Relaxed structures from a DFT study of interstitial Mo in Al2SbAs (P-4m2)

They can include metastable forms and reference structures, such as a clean host or a free molecule. Learned potentials proposed many of the starting structures, and made any amorphous part.

A periodic cell (Al24As12MoSb12, charge +4), relaxed in r2SCAN+rVV10 with forces of up to 0.16 eV/Å left:
49
Lattice="-4.1789 -8.3578 -5.9181 4.1789 -8.3578 5.9181 -8.3578 4.1789 5.9181" pbc="T T T"
As -2.098 -10.509 -2.955
As -2.11 -6.362 -2.977
As -6.316 -6.329 -2.893
Al -2.094 -12.595 -1.619
Al -2.075 -8.477 -1.586
Al -6.248 -8.425 -1.563
Al -6.217 -4.193 -1.604
Al -2.107 -4.224 -1.615
Sb -4.144 -12.554 0.047
Sb -8.322 -8.352 0.041
Sb -4.166 -8.385 0.043
Sb 0.01 -8.392 0.025
Sb -8.345 -4.179 -0.009
Sb -4.165 -4.228 0.029
Sb -0.022 -4.218 0.004
Al -8.376 -6.28 1.646
Al -4.143 -6.304 1.639
Al -0.056 -6.304 1.619
Al -4.149 -2.138 1.627
Al -0.079 -14.598 1.702
Al -4.15 -10.48 1.674
Al 0.008 -10.444 1.655
Al -0.009 -2.171 1.653
Al -8.313 -2.118 1.691
As -6.256 -6.228 2.944
As -2.068 -10.483 2.991
As 2.08 -10.482 2.999
As -2.099 -6.316 3.03
As 2.05 -6.302 2.973
As -6.226 -2.127 3
As -2.083 -2.126 2.994
As -6.301 -10.466 3.062
Al -6.171 -12.701 4.185
Al -2.062 -8.422 4.344
Al 2.053 -8.373 4.293
Al -6.272 -8.277 4.287
Al -2.054 -4.218 4.345
Al -6.247 -4.191 4.373
Al -6.258 -0.069 4.388
Mo -6.402 -10.595 5.897
Sb -8.341 -8.365 5.933
Sb -4.204 -8.395 5.933
Sb -8.314 4.118 5.894
Sb 0.02 -8.408 5.954
Sb -4.132 -4.174 5.965
Al -4.249 -6.276 7.533
Al 0.006 -6.302 7.528
Al -4.24 -2.086 7.559
As -2.115 -6.418 8.836

A periodic cell (Al24As12MoSb12, charge +4, atomic moments summing to 1.9 μB), relaxed in r2SCAN+rVV10:
49
Lattice="-4.1789 -8.3578 -5.9181 4.1789 -8.3578 5.9181 -8.3578 4.1789 5.9181" pbc="T T T"
As -2.095 -10.524 -2.933
As -6.349 -6.316 -2.864
Al -2.107 -12.613 -1.604
Al -2.078 -8.453 -1.617
Al -6.296 -8.433 -1.551
Al -6.263 -4.174 -1.596
Al -2.083 -4.195 -1.642
Sb -4.176 -12.554 0.024
Sb -0.001 -12.577 0.024
Sb -4.174 -8.385 -0.009
Sb -0.015 -8.384 -0.006
Sb -8.367 -4.213 0.017
Sb -4.167 -4.236 -0.028
Sb -0.035 -4.231 -0.005
Sb -8.344 -8.4 0.065
Al 0.041 -10.44 1.616
Al -8.398 -6.32 1.641
Al -0.04 -6.31 1.602
Al 0.02 -2.179 1.631
Al -0.156 -14.679 1.691
Al -4.139 -10.468 1.696
Al -4.15 -6.302 1.665
Al -8.216 -2.123 1.703
Al -4.124 -2.141 1.651
As -6.273 -6.196 2.935
As -10.463 -2.147 2.884
As -2.043 -10.487 2.965
As 2.088 -10.459 2.985
As -2.089 -6.307 3.011
As 2.048 -6.305 2.962
As -6.179 -2.127 3.029
As -2.055 -2.125 2.983
As -6.267 -10.462 3.085
Al -6.265 -12.725 4.254
Al -2.076 -8.417 4.309
Al 2.082 -8.357 4.301
Al -6.279 -8.224 4.267
Al -2.091 -4.211 4.342
Al -6.244 -4.19 4.407
Al -6.26 -0.062 4.408
Mo -6.27 -10.485 5.936
Sb -4.192 -8.387 5.925
Sb 0.008 -8.409 5.911
Sb -8.347 4.123 5.928
Sb -4.139 -4.201 5.973
Al -4.222 -6.282 7.549
Al -0.013 -6.316 7.555
Al -4.219 -2.124 7.581
As -2.106 -6.409 8.859

A periodic cell (Al24As12MoSb12, charge +2, atomic moments summing to 1.6 μB), relaxed in r2SCAN+rVV10:
49
Lattice="-4.1789 -8.3578 -5.9181 4.1789 -8.3578 5.9181 -8.3578 4.1789 5.9181" pbc="T T T"
As -2.092 -10.484 -2.95
As -6.307 -6.306 -2.926
Al -2.122 -12.575 -1.61
Al -6.264 -8.403 -1.576
Al -2.098 -8.425 -1.592
Al -6.249 -4.182 -1.622
Al -2.118 -4.177 -1.61
Sb -4.176 -12.545 0.029
Sb -0.021 -12.532 0.006
Sb -8.339 -8.373 0.033
Sb -4.181 -8.375 0.019
Sb -0.008 -8.376 -0.003
Sb -8.353 -4.202 -0.011
Sb -4.192 -4.209 0.004
Sb -0.03 -4.205 -0.008
Al -4.143 -10.463 1.62
Al 0.026 -10.435 1.627
Al -8.373 -6.287 1.629
Al -4.153 -6.286 1.595
Al -0.037 -6.29 1.599
Al -4.142 -2.116 1.584
Al 0.013 -2.135 1.618
Al -0.073 -14.616 1.655
Al -8.276 -2.142 1.692
As -6.253 -6.223 2.942
As -10.453 -2.125 2.934
As -6.252 -10.455 3.046
As -2.066 -10.467 2.961
As 2.091 -10.446 2.989
As -2.101 -6.291 2.992
As 2.061 -6.279 2.953
As -6.204 -2.111 2.997
As -2.075 -2.108 2.965
Al -6.235 -12.668 4.24
Al -2.07 -8.397 4.31
Al -6.314 -8.268 4.275
Al 2.07 -8.334 4.312
Al -2.072 -4.194 4.329
Al -6.248 -4.183 4.373
Al -6.264 -0.039 4.374
Mo -6.267 -10.47 5.946
Sb -4.198 -8.383 5.92
Sb 0.003 -8.387 5.927
Sb -8.331 4.149 5.901
Sb -4.144 -4.184 5.955
Al -4.217 -6.276 7.538
Al 0.001 -6.297 7.491
Al -4.198 -2.096 7.564
As -2.091 -6.368 8.844

A periodic cell (Al24As12MoSb12), relaxed in r2SCAN+rVV10:
49
Lattice="-4.1789 -8.3578 -5.9181 4.1789 -8.3578 5.9181 -8.3578 4.1789 5.9181" pbc="T T T"
As -2.102 -10.464 -2.955
As -6.263 -6.279 -2.966
Al -2.103 -12.56 -1.606
Al -6.271 -8.367 -1.595
Al -2.103 -8.377 -1.621
Al -6.249 -4.168 -1.624
Al -2.096 -4.175 -1.634
Sb -4.183 -12.531 0.009
Sb -0.019 -12.518 -0.003
Sb -8.35 -8.358 0.016
Sb -4.179 -8.362 0.003
Sb -0.014 -8.357 -0.016
Sb -8.32 -4.199 -0.005
Sb -4.171 -4.186 -0.009
Sb -0.016 -4.179 -0.014
Al -0.02 -14.636 1.581
Al -4.16 -10.446 1.612
Al 0.023 -10.436 1.594
Al -8.375 -6.268 1.611
Al -4.179 -6.268 1.593
Al -0.021 -6.269 1.577
Al -8.333 -2.091 1.593
Al -4.176 -2.094 1.582
Al -0.002 -2.1 1.602
As -2.069 -10.445 2.947
As 2.071 -6.267 2.942
As -10.456 -2.1 2.924
As -6.25 -10.428 2.998
As 2.09 -10.433 2.966
As -6.269 -6.259 2.966
As -2.093 -6.268 2.963
As -6.262 -2.086 2.962
As -2.093 -2.094 2.961
Al -6.245 -12.558 4.317
Al -2.085 -8.37 4.309
Al -6.264 -8.325 4.328
Al 2.087 -8.332 4.312
Al -6.264 -4.173 4.332
Al -2.093 -4.181 4.326
Al -6.264 0.003 4.335
Mo -6.261 -10.447 5.925
Sb 0.003 -8.36 5.914
Sb -4.164 -8.325 5.921
Sb -4.174 -4.168 5.938
Sb -8.355 4.147 5.9
Al -4.188 -6.257 7.534
Al 0.003 -6.273 7.505
Al -4.177 -2.083 7.546
As -2.079 -6.271 8.88

A periodic cell (Al24As12MoSb12, charge +6), relaxed in r2SCAN+rVV10:
49
Lattice="-4.1789 -8.3578 -5.9181 4.1789 -8.3578 5.9181 -8.3578 4.1789 5.9181" pbc="T T T"
As -2.122 -10.43 -2.985
As -2.142 -6.338 -2.95
As -6.352 -6.305 -2.934
Al -6.11 -4.179 -1.748
Al -6.298 -8.376 -1.58
Al -2.084 -12.793 -1.486
Al -2.156 -3.987 -1.465
Al -2.112 -8.403 -1.38
Sb -4.26 -8.38 0.039
Sb -8.332 -4.152 0.012
Sb -0.045 -0.03 0.001
Sb -4.254 -4.225 0.069
Mo -10.442 -4.199 1.539
Al -0.136 -14.543 1.648
Al -4.156 -10.484 1.59
Al -0.027 -10.469 1.597
Al -4.157 -6.321 1.638
Al -0.049 -6.307 1.617
Al -4.198 -2.091 1.606
Al -8.243 -6.378 1.699
Al -0.155 -2.218 1.676
Al -8.269 -1.989 1.738
As -6.231 -10.439 2.958
As -2.096 -10.438 2.953
As -6.209 -6.277 3.025
As -2.087 -6.3 2.979
As -6.224 -2.108 3.038
As -2.166 -2.103 3.016
Al 1.91 -8.383 4.145
Al -6.271 -12.553 4.173
Al -6.202 -8.384 4.321
Al -2.03 -8.374 4.314
Al -2.095 -4.226 4.304
Al -6.261 0 4.332
Al -6.217 -4.201 4.354
Sb -8.291 -8.364 5.89
Sb -4.124 -8.393 5.921
Sb -8.297 -4.199 5.922
Sb -4.14 -4.207 5.919
Sb -0.017 -4.16 5.882
Sb -8.36 -0.043 5.91
Sb -4.2 -0.005 5.936
Sb 0.043 -8.371 5.95
Al -4.132 -6.281 7.508
Al -0.015 -6.244 7.466
Al -4.125 -2.127 7.5
As -6.247 -6.301 8.805
As -6.235 -2.124 8.789
As -2.065 -6.308 8.88

A periodic cell (Al24As12MoSb12, charge +1, atomic moments summing to 0.8 μB), relaxed in r2SCAN+rVV10:
49
Lattice="-4.1789 -8.3578 -5.9181 4.1789 -8.3578 5.9181 -8.3578 4.1789 5.9181" pbc="T T T"
As -2.098 -10.485 -2.95
As -6.288 -6.304 -2.939
Al -2.125 -12.571 -1.594
Al -6.263 -8.398 -1.581
Al -2.1 -8.411 -1.604
Al -6.234 -4.186 -1.616
Al -2.102 -4.188 -1.627
Sb -4.19 -12.543 0.033
Sb -0.032 -12.525 0.007
Sb -8.342 -8.386 0.027
Sb -4.18 -8.383 0.021
Sb -0.012 -8.371 -0.004
Sb -8.32 -4.231 -0.01
Sb -4.165 -4.211 0
Sb -0.018 -4.209 -0.012
Al -0.062 -14.621 1.61
Al -4.156 -10.466 1.64
Al 0.027 -10.438 1.614
Al -8.376 -6.299 1.62
Al -4.164 -6.289 1.6
Al -0.03 -6.287 1.597
Al -8.305 -2.141 1.611
Al -4.159 -2.12 1.589
Al 0.012 -2.132 1.603
As -10.462 -2.125 2.922
As -2.062 -10.466 2.962
As 2.09 -10.441 2.987
As -2.099 -6.292 2.989
As 2.062 -6.278 2.962
As -6.263 -6.248 2.954
As -6.243 -2.114 2.97
As -2.079 -2.112 2.962
As -6.251 -10.453 3.068
Al -6.218 -12.658 4.304
Al -2.071 -8.398 4.324
Al -6.297 -8.277 4.334
Al 2.077 -8.336 4.329
Al -2.087 -4.196 4.334
Al -6.258 -4.183 4.355
Al -6.262 -0.038 4.351
Mo -6.262 -10.47 5.943
Sb -4.177 -8.355 5.92
Sb 0.005 -8.383 5.935
Sb -8.335 4.143 5.904
Sb -4.162 -4.172 5.956
Al -4.215 -6.268 7.531
Al -0.002 -6.293 7.508
Al -4.184 -2.093 7.578
As -2.096 -6.339 8.858

A periodic cell (Al24As12MoSb12, charge +3, atomic moments summing to 2.4 μB), relaxed in r2SCAN+rVV10:
49
Lattice="-4.1789 -8.3578 -5.9181 4.1789 -8.3578 5.9181 -8.3578 4.1789 5.9181" pbc="T T T"
As -2.094 -10.519 -2.924
As -6.359 -6.318 -2.867
Al -2.132 -12.61 -1.586
Al -6.268 -8.436 -1.551
Al -2.109 -8.448 -1.591
Al -6.24 -4.178 -1.595
Al -2.114 -4.187 -1.616
Sb 0 -12.577 0.022
Sb -4.184 -8.388 0.03
Sb -0.012 -8.385 -0.008
Sb -8.361 -4.213 0.016
Sb -4.179 -4.232 0.007
Sb -0.034 -4.228 -0.003
Sb -4.179 -12.562 0.055
Sb -8.337 -8.4 0.057
Al -4.129 -10.473 1.632
Al 0.034 -10.441 1.626
Al -8.394 -6.322 1.647
Al -4.146 -6.303 1.603
Al -0.044 -6.31 1.61
Al 0.012 -2.176 1.644
Al -4.119 -2.14 1.589
Al -0.158 -14.676 1.699
Al -8.216 -2.122 1.706
As -6.26 -6.205 2.929
As -10.464 -2.142 2.895
As -2.055 -10.487 2.965
As 2.088 -10.456 2.995
As -2.102 -6.308 3.005
As 2.051 -6.303 2.97
As -6.168 -2.128 3.019
As -2.071 -2.13 2.983
As -6.253 -10.465 3.074
Al -6.264 -12.716 4.25
Al -2.048 -8.414 4.307
Al 2.052 -8.353 4.324
Al -6.275 -8.236 4.26
Al -2.064 -4.216 4.342
Al -6.242 -4.193 4.394
Al -6.26 -0.062 4.398
Mo -6.27 -10.484 5.945
Sb -4.184 -8.387 5.92
Sb 0 -8.406 5.947
Sb -8.348 4.125 5.928
Sb -4.133 -4.204 5.968
Al -0.012 -6.316 7.503
Al -4.22 -6.283 7.555
Al -4.216 -2.125 7.582
As -2.097 -6.404 8.856

A periodic cell (Al24As12MoSb12, charge +5, atomic moments summing to 0.9 μB), relaxed in r2SCAN+rVV10:
49
Lattice="-4.1789 -8.3578 -5.9181 4.1789 -8.3578 5.9181 -8.3578 4.1789 5.9181" pbc="T T T"
As -2.11 -10.459 -2.95
As -6.339 -6.311 -2.944
As -2.124 -6.296 -2.937
Al -6.146 -4.183 -1.747
Al -6.298 -8.38 -1.58
Al -2.094 -12.762 -1.504
Al -2.152 -4 -1.479
Al -2.112 -8.389 -1.389
Sb -4.252 -8.378 0.037
Sb -8.337 -4.177 -0.004
Sb -4.258 -4.223 0.048
Sb -0.006 -4.208 -0.001
Sb -0.022 -0.035 -0.025
Al -0.118 -14.576 1.633
Al -4.168 -10.476 1.589
Al -0.024 -10.47 1.593
Al -4.165 -6.314 1.632
Al -0.046 -6.295 1.621
Mo -10.442 -4.198 1.607
Al -4.191 -2.095 1.597
Al -8.238 -6.347 1.689
Al -0.138 -2.181 1.667
Al -8.256 -2.029 1.71
As -2.097 -10.442 2.944
As -6.238 -10.443 2.959
As -6.21 -6.281 3.033
As -2.093 -6.298 2.979
As -6.218 -2.107 3.033
As -2.156 -2.11 3.012
Al -6.268 -12.553 4.178
Al 1.944 -8.381 4.162
Al -6.211 -8.392 4.326
Al -2.044 -8.381 4.314
Al -2.103 -4.224 4.316
Al -6.265 0.002 4.332
Al -6.222 -4.197 4.357
Sb -8.309 -8.374 5.893
Sb -4.132 -8.399 5.928
Sb 0.04 -8.378 5.93
Sb -8.305 -4.193 5.932
Sb -4.151 -4.204 5.934
Sb -0.02 -4.167 5.894
Sb -4.199 0.004 5.939
Al -4.135 -6.289 7.509
Al -0.012 -6.264 7.465
Al -4.127 -2.114 7.503
As -6.251 -6.296 8.809
As -6.24 -2.12 8.798
As -2.063 -6.306 8.874

A periodic cell (Al48As24MoSb24, charge +2, atomic moments summing to 1.6 μB), relaxed in r2SCAN+rVV10:
97
Lattice="0 8.3578 11.8363 8.3578 -12.5367 0 8.3578 12.5367 0" pbc="T T T"
Sb 4.184 -4.158 0.002
Mo 2.09 2.09 0.029
Sb 8.347 4.196 0.008
Sb 12.54 4.196 0.006
Al 8.367 -6.253 1.634
Al 4.172 -2.096 1.632
Al 8.361 -2.105 1.593
Al 12.539 -2.107 1.594
Al 8.379 2.085 1.578
Al 12.519 2.087 1.578
Al 4.16 6.278 1.63
Al 8.354 6.29 1.601
Al 12.539 6.289 1.602
Al 8.375 10.443 1.628
Al 8.298 -10.436 1.664
Al 4.243 2.073 1.67
As 2.091 2.091 2.946
As 6.271 -6.262 2.967
As 10.443 -6.246 2.98
As 6.275 -2.085 2.959
As 10.449 -2.084 2.954
As 6.313 2.079 2.984
As 10.448 2.084 2.959
As 14.586 2.079 2.981
As 6.26 6.271 2.961
As 10.446 6.261 2.953
As 10.45 10.431 2.974
As 6.269 10.452 2.955
Al 6.275 -4.168 4.331
Al 10.448 -4.149 4.339
Al 2.094 -0.034 4.32
Al 6.28 -0.025 4.349
Al 10.451 -0.003 4.32
Al 14.619 -0.025 4.345
Al 2.083 4.215 4.323
Al 6.27 4.192 4.325
Al 10.447 4.176 4.316
Al 14.621 4.191 4.325
Al 10.447 8.331 4.33
Al 6.263 8.367 4.325
Sb 8.366 -4.162 5.936
Sb 4.177 0.012 5.914
Sb 8.379 -0.011 5.936
Sb 12.523 -0.018 5.938
Sb 4.177 4.166 5.903
Sb 8.359 4.189 5.908
Sb 12.536 4.189 5.91
Sb 12.539 8.347 5.91
Sb 4.175 8.373 5.933
Sb 8.354 8.351 5.911
Sb 8.366 12.549 5.908
Sb 8.353 16.7 5.909
Al 8.332 -6.275 7.488
Al 4.172 2.092 7.517
Al 8.331 2.1 7.49
Al 12.565 2.096 7.49
Al 4.205 6.261 7.487
Al 8.363 6.269 7.511
Al 12.535 6.269 7.514
Al 8.389 10.449 7.489
Al 12.511 10.444 7.49
Al 8.362 14.624 7.519
Al 8.342 -2.085 7.554
Al 4.197 10.444 7.556
As 10.448 2.163 8.822
As 2.089 6.191 8.818
As 6.242 -2.084 8.861
As 6.264 2.093 8.875
As 6.271 6.263 8.873
As 10.447 6.274 8.873
As 14.626 6.265 8.877
As 6.299 10.449 8.858
As 10.449 10.45 8.881
As 6.269 14.626 8.88
As 10.446 14.619 8.878
As 10.446 -2.09 8.992
Al 6.239 -0.008 10.205
Al 10.432 0.142 10.183
Al 6.265 4.179 10.241
Al 14.626 4.179 10.242
Al 2.102 8.213 10.176
Al 6.294 8.368 10.198
Al 10.449 8.357 10.231
Al 14.604 8.373 10.201
Al 6.289 12.522 10.208
Al 10.443 12.538 10.241
Al 2.091 4.148 10.257
Al 10.445 4.211 10.254
Sb 8.363 -4.177 11.817
Sb 8.35 0.01 11.826
Sb 8.352 4.159 11.832
Sb 12.539 4.157 11.832
Sb 8.354 8.343 11.833
Sb 12.545 8.343 11.834
Sb 4.183 8.353 11.819
Sb 4.172 12.533 11.827
Sb 8.355 16.738 11.835

A periodic cell (Al48As24MoSb24), relaxed in r2SCAN+rVV10:
97
Lattice="0 8.3578 11.8363 8.3578 -12.5367 0 8.3578 12.5367 0" pbc="T T T"
Sb 4.184 -4.174 0.003
Sb 8.36 -4.183 0.001
Mo 2.096 2.091 0.002
Sb 4.203 4.203 -0.001
Sb 8.361 4.185 -0.001
Sb 12.543 4.184 0
Sb 8.361 8.363 0.001
Al 8.331 -10.449 1.579
Al 8.371 -6.261 1.615
Al 4.178 -2.095 1.615
Al 8.359 -2.09 1.594
Al 12.545 -2.091 1.595
Al 4.215 2.09 1.582
Al 8.364 2.087 1.587
Al 12.538 2.089 1.588
Al 4.174 6.279 1.617
Al 8.355 6.274 1.598
Al 12.546 6.272 1.597
Al 8.368 10.444 1.612
As 2.092 2.092 2.91
As 6.275 -6.262 2.966
As 10.451 -6.249 2.974
As 6.274 -2.092 2.965
As 10.452 -2.083 2.955
As 6.279 2.087 2.96
As 10.45 2.082 2.954
As 14.625 2.088 2.958
As 6.269 6.276 2.969
As 10.45 6.262 2.954
As 6.272 10.446 2.965
As 10.451 10.436 2.965
Al 6.277 -4.175 4.331
Al 10.451 -4.16 4.336
Al 2.096 0.003 4.287
Al 6.275 -0.005 4.326
Al 10.451 0 4.326
Al 14.63 -0.003 4.327
Al 2.092 4.181 4.291
Al 6.271 4.182 4.321
Al 10.45 4.172 4.315
Al 14.626 4.182 4.319
Al 10.451 8.345 4.323
Al 6.269 8.364 4.332
Sb 8.364 -8.356 5.901
Sb 8.364 -4.165 5.934
Sb 4.174 0.005 5.906
Sb 8.364 -0.005 5.925
Sb 12.54 -0.008 5.924
Sb 4.176 4.182 5.904
Sb 8.364 4.172 5.913
Sb 12.537 4.177 5.913
Sb 4.182 8.371 5.932
Sb 8.366 8.353 5.922
Sb 12.539 8.352 5.919
Sb 8.376 12.546 5.905
Al 8.362 -6.271 7.508
Al 8.363 -2.081 7.546
Al 4.174 2.094 7.504
Al 8.358 2.088 7.514
Al 12.546 2.088 7.51
Al 4.183 6.267 7.509
Al 8.364 6.259 7.513
Al 12.541 6.261 7.514
Al 4.184 10.453 7.546
Al 8.374 10.455 7.502
Al 12.531 10.452 7.503
Al 8.367 14.634 7.504
As 6.262 -2.086 8.868
As 10.452 -2.086 8.926
As 6.262 2.094 8.867
As 10.454 2.096 8.874
As 2.092 6.262 8.877
As 6.274 6.263 8.872
As 10.452 6.267 8.873
As 14.63 6.263 8.873
As 6.286 10.452 8.867
As 10.452 10.453 8.875
As 6.28 14.63 8.869
As 10.449 14.628 8.874
Al 6.262 -0.003 10.22
Al 2.093 4.175 10.246
Al 6.27 4.177 10.24
Al 10.449 4.183 10.243
Al 14.63 4.178 10.241
Al 6.284 8.366 10.216
Al 10.451 8.358 10.232
Al 14.621 8.365 10.219
Al 6.281 12.534 10.222
Al 10.453 12.542 10.24
Al 10.451 0.034 10.252
Al 2.097 8.325 10.252
Sb 8.34 0.02 11.833
Sb 12.54 4.176 11.835
Sb 4.208 8.337 11.833
Sb 16.7 8.338 11.829
Sb 8.365 8.354 11.83
Sb 12.538 8.354 11.831

A periodic cell (Al48As24MoSb24, charge +1, atomic moments summing to 0.8 μB), relaxed in r2SCAN+rVV10:
97
Lattice="0 8.3578 11.8363 8.3578 -12.5367 0 8.3578 12.5367 0" pbc="T T T"
Sb 8.357 -8.352 0.005
Sb 4.184 -4.156 0.004
Sb 8.355 -4.2 0.001
Sb 12.543 -4.201 0.003
Mo 2.093 2.092 0.001
Sb 4.189 4.186 0
Sb 8.358 8.385 0.003
Al 8.316 -10.445 1.645
Al 8.368 -6.265 1.632
Al 4.176 -2.084 1.629
Al 8.36 -2.101 1.592
Al 12.541 -2.099 1.59
Al 4.223 2.093 1.64
Al 8.368 2.089 1.578
Al 12.527 2.091 1.578
Al 4.176 6.269 1.633
Al 8.358 6.287 1.595
Al 12.542 6.284 1.596
Al 8.368 10.455 1.629
As 2.09 2.092 2.93
As 6.268 -6.263 2.967
As 10.45 -6.249 2.977
As 6.276 -2.087 2.963
As 10.451 -2.085 2.953
As 6.296 2.086 2.974
As 10.448 2.088 2.952
As 14.599 2.085 2.974
As 6.274 6.274 2.967
As 10.449 6.265 2.953
As 6.266 10.449 2.962
As 10.451 10.436 2.973
Al 6.273 -4.173 4.33
Al 10.449 -4.156 4.337
Al 2.091 -0.014 4.307
Al 6.273 -0.012 4.337
Al 10.45 0 4.317
Al 14.625 -0.013 4.336
Al 2.092 4.198 4.308
Al 6.268 4.188 4.327
Al 10.448 4.177 4.315
Al 14.627 4.188 4.327
Al 10.449 8.34 4.33
Al 6.27 8.364 4.331
Sb 8.362 -4.167 5.928
Sb 4.172 0.012 5.912
Sb 8.369 -0.006 5.923
Sb 12.531 -0.005 5.922
Sb 0.008 4.175 5.909
Sb 4.174 4.173 5.909
Sb 8.36 4.18 5.91
Sb 12.538 4.177 5.912
Sb 4.181 8.37 5.929
Sb 8.361 8.354 5.92
Sb 12.539 8.352 5.915
Sb 8.369 12.547 5.91
Al 8.352 -6.269 7.501
Al 8.344 -2.085 7.531
Al 4.176 2.095 7.515
Al 8.35 2.093 7.503
Al 12.548 2.09 7.505
Al 4.191 6.265 7.501
Al 8.365 6.264 7.512
Al 12.535 6.265 7.511
Al 4.199 10.453 7.532
Al 8.385 10.453 7.498
Al 12.519 10.45 7.495
Al 8.366 14.63 7.512
As 6.252 -2.084 8.861
As 10.449 -2.09 8.908
As 6.268 2.094 8.873
As 10.448 2.116 8.863
As 2.091 6.24 8.859
As 6.272 6.263 8.871
As 10.449 6.268 8.878
As 14.627 6.263 8.87
As 6.291 10.452 8.859
As 10.452 10.451 8.883
As 6.274 14.633 8.871
As 10.449 14.629 8.879
Al 6.269 -0.005 10.211
Al 10.451 0.045 10.198
Al 6.268 4.179 10.242
Al 14.629 4.181 10.242
Al 2.093 8.311 10.191
Al 6.274 8.367 10.204
Al 10.449 8.356 10.237
Al 14.628 8.367 10.203
Al 6.275 12.532 10.207
Al 10.449 12.543 10.242
Al 2.092 4.169 10.253
Al 10.449 4.19 10.253
Sb 8.358 -4.177 11.833
Sb 8.347 8.347 11.828
Sb 4.185 8.357 11.832
Sb 12.554 8.351 11.826
Sb 8.347 12.551 11.833
Sb 12.553 12.55 11.832

A periodic cell (Al48As24MoSb24, charge +3, atomic moments summing to 2.4 μB), relaxed in r2SCAN+rVV10:
97
Lattice="0 8.3578 11.8363 8.3578 -12.5367 0 8.3578 12.5367 0" pbc="T T T"
Sb 8.354 -8.353 0.005
Sb 8.355 -0.014 -0.001
Sb 12.541 -0.014 0
Sb 4.186 4.183 0.002
Sb 8.357 4.201 0.01
Sb 12.542 4.202 0.013
Al 8.374 -6.234 1.638
Al 4.167 -2.114 1.636
Al 8.362 -2.108 1.591
Al 12.536 -2.108 1.591
Al 8.393 2.089 1.575
Al 12.501 2.089 1.576
Al 4.164 6.301 1.637
Al 8.359 6.295 1.602
Al 12.537 6.296 1.604
Al 8.373 10.422 1.635
Al 8.197 -10.449 1.673
Al 4.341 2.088 1.673
As 10.449 -2.081 2.95
As 2.089 2.093 2.857
As 6.273 -6.26 2.961
As 10.448 -6.236 2.978
As 6.274 -2.082 2.951
As 6.357 2.083 3.024
As 10.446 2.087 2.966
As 14.537 2.083 3.023
As 6.264 6.276 2.96
As 10.447 6.263 2.955
As 10.449 10.426 2.971
As 6.266 10.454 2.951
Al 6.275 -4.164 4.324
Al 10.448 -4.139 4.338
Al 2.092 -0.029 4.293
Al 10.448 -0.005 4.316
Al 2.088 4.215 4.297
Al 6.277 4.212 4.34
Al 10.446 4.181 4.318
Al 14.614 4.213 4.34
Al 10.448 8.327 4.333
Al 6.264 8.371 4.324
Al 6.285 -0.04 4.36
Al 14.612 -0.039 4.358
Sb 8.366 -4.163 5.931
Sb 4.17 0.024 5.898
Sb 8.386 -0.007 5.943
Sb 12.513 -0.01 5.942
Sb 0.006 4.157 5.895
Sb 4.171 4.157 5.895
Sb 8.365 4.198 5.918
Sb 12.528 4.195 5.919
Sb 12.544 8.348 5.906
Sb 4.173 8.373 5.931
Sb 8.353 8.35 5.908
Sb 8.372 12.559 5.897
Al 8.332 -6.276 7.477
Al 8.323 -2.088 7.544
Al 4.174 2.09 7.519
Al 8.326 2.105 7.491
Al 12.57 2.1 7.49
Al 4.205 6.26 7.478
Al 8.361 6.278 7.519
Al 12.534 6.278 7.518
Al 4.218 10.448 7.544
Al 8.4 10.453 7.476
Al 12.5 10.451 7.476
Al 8.365 14.627 7.516
As 10.448 2.178 8.82
As 2.089 6.181 8.812
As 6.232 -2.08 8.854
As 6.267 2.091 8.88
As 6.262 6.266 8.874
As 10.447 6.284 8.873
As 14.632 6.267 8.873
As 6.309 10.456 8.852
As 10.45 10.457 8.878
As 6.272 14.629 8.878
As 10.447 14.62 8.874
As 10.448 -2.088 8.978
Al 6.231 -0.012 10.204
Al 10.447 0.162 10.168
Al 6.266 4.181 10.238
Al 14.628 4.181 10.238
Al 2.089 8.197 10.162
Al 6.305 8.377 10.191
Al 10.448 8.365 10.227
Al 14.59 8.377 10.191
Al 6.308 12.525 10.201
Al 10.449 12.542 10.237
Al 2.091 4.141 10.258
Al 10.447 4.226 10.254
Sb 4.185 4.198 11.83
Sb 8.352 4.161 11.824
Sb 12.542 4.161 11.823
Sb 4.184 8.357 11.831
Sb 16.71 8.357 11.832
Mo 2.092 10.449 11.834
Sb 8.354 16.735 11.827

A periodic cell (Al24As12MoSb12, charge +3, net moment 3 μB), relaxed in HSE06:
49
Lattice="-4.1789 -8.3578 -5.9181 4.1789 -8.3578 5.9181 -8.3578 4.1789 5.9181" pbc="T T T"
As -2.095 -10.522 -2.921
As -6.368 -6.313 -2.858
Al -2.118 -12.616 -1.583
Al -2.105 -8.447 -1.598
Al -6.251 -4.168 -1.59
Al -2.108 -4.188 -1.62
Al -6.269 -8.439 -1.546
Sb -4.175 -8.395 0.028
Sb -0.018 -8.39 -0.004
Sb -8.381 -4.194 0.015
Sb -4.174 -4.233 0.004
Sb -0.036 -4.222 0.003
Sb -4.174 -12.556 0.051
Sb -8.338 -8.403 0.069
Al -4.134 -10.472 1.637
Al 0.039 -10.452 1.62
Al -8.402 -6.31 1.641
Al -4.143 -6.306 1.601
Al -0.044 -6.31 1.605
Al 0.017 -2.163 1.639
Al -4.117 -2.14 1.585
Al -0.172 -14.677 1.705
Al -8.202 -2.123 1.718
As -6.265 -6.198 2.918
As -10.466 -2.14 2.882
As -2.054 -10.484 2.959
As 2.088 -10.454 2.996
As -2.099 -6.31 3.005
As 2.05 -6.303 2.966
As -6.158 -2.127 3.03
As -2.067 -2.131 2.979
As -6.256 -10.464 3.09
Al -6.267 -12.729 4.241
Al -2.064 -8.417 4.311
Al 2.068 -8.35 4.324
Al -6.273 -8.223 4.253
Al -2.067 -4.215 4.345
Al -6.246 -4.197 4.399
Al -6.26 -0.06 4.406
Mo -6.269 -10.484 5.947
Sb -8.339 -8.415 5.94
Sb -4.202 -8.406 5.926
Sb 0.002 -8.406 5.938
Sb -8.331 4.142 5.929
Sb -4.138 -4.206 5.971
Al -4.227 -6.292 7.549
Al -0.012 -6.312 7.496
Al -4.214 -2.131 7.588
As -2.101 -6.413 8.845
